Formula & Method & Remark & log10(k′/s⁻¹), with k′ the pseudo-first-order rate constant at 100 Pa co-reactant and 200 °C & log10(k′/s⁻¹), with k′ the pseudo-first-order rate constant at 100 Pa co-reactant and 300 °C & log10(k′/s⁻¹), with k′ the pseudo-first-order rate constant at 100 Pa co-reactant and 400 °C \\
\hline
the gas-phase reaction TiMe4 + HF → TiMe3F + CH4 & transition-state theory on ωB97M(2)//PBE0-D3(BJ) & not checked against measurements; the reactants first form a complex; the barrier from the reactants' complex may be much higher & 3.8 & 3.7 & 3.6 \\
the gas-phase reaction SiH3(NEt2) + H2O → SiH3(OH) + HNEt2 & transition-state theory on PBE0-D3(BJ) & not checked against measurements; the barrier from the reactants' complex may be much higher & -4.9 & -3.7 & -2.9 \\
gas-phase reaction ZnH2 + H2S → ZnH(SH) + H2 & transition-state theory on ωB97M-V//PBE0-D3(BJ) & not checked against measurements; the barrier from the reactants' complex may be much higher & -3.4 & -2.0 & -1.1 \\
gas-phase reaction CrCp2 + H2O → CrCp(OH) + CpH & transition-state theory on PBE0-D3(BJ) & not checked against measurements; a ground state's spin is unsure; the products need a change of spin; the barrier from the reactants' complex may be much higher & -11.6 & -9.1 & -7.4 \\